Simulation summary

Within DFT-r2SCAN, BaAl2SiO6 in #155 is found to have a total magnetic moment per atom of 0.0 μB per atom.